DFT results

crystal  theory  Ge-O bond distance, center to ligand [Å]  q(Ge) of the central atom, IAO [e]  net atomic charge of the central germanium atom by Bader partitioning [e]
gaseous Ge(OtBu)4  PBE0-D3(BJ)  1.751  1.60  2.50